Calculated properties

| crystal | space group | case | method | result |
|---|---|---|---|---|
| Mg2CdSeS2 | Cmc21 | - | HSE | calculated bandgap 3.38 eV |
| La3BiS6 | P21/m | neutral Bi vacancy, Bi-rich | r²SCAN | energy of formation 3.22 eV |
| LaAlS3 | Pnma | - | r2SCAN+rVV10 | magnetic moment 0.00 μB per atom |
| Hf2CoPd | C2/m | - | r²SCAN | G-modulus 48 GPa; Young modulus 131 GPa |